Calculated properties

B diffusion along the Σ11 (332)[1-10] symmetric tilt grain boundary in bcc W
functional: PBEsol
remark: the same calculation in r2SCAN missed its lab check
barrier to interstitial diffusion of B along [1-10]: 2.53 eV
barrier to interstitial diffusion of B along [11-3]: 1.05 eV

B diffusion along the Cu(111)/β-Si3N4(0001) coincidence interface, 9:1 supercell match, relative rotation 0°, with the strain (-0.3% and -0.3%) applied to Si3N4
functional: PBEsol
remark: the same calculation in r2SCAN missed its lab check; an idealized interface; a path might leave an antisite behind
barrier to interstitial diffusion of B along [-101]: 1.16 eV
barrier to interstitial diffusion of B along [1-21]: 1.16 eV